Task: estimate the PBEsol result for Cu2ZnGeS3Te (space group P1) (P1 ordering, 42% unlike pairs).
Answer: energy relative to the Cm order 5.803 meV/atom

Task: estimate the r²SCAN+rVV10 result for Ge4SeS3 (space group Pm) (Pm order with 50% unlike pairs).
Answer: energy relative to the Cm order -1.727 meV/atom

Q: What does HSE12 give for Sc2AlNbO7 (space group C2/m) (C2/m ordering, 0% unlike pairs) (remark: doubtful: it includes the strain energy of another functional's geometry)?
A: The energy relative to the Cm order is 91.01 meV/atom.

Task: estimate the r²SCAN result for Li2HgSiSe3Te (space group P1) (P1 order with 67% unlike pairs).
Answer: energy relative to the Cm order -0.810 meV/atom